Sc3RuIr2In3 in P-62m, no. 189 by DFT-PBEsol (remark: doubtful) → density of states within about 0.2 eV of the Fermi level 0.825 states/eV per atom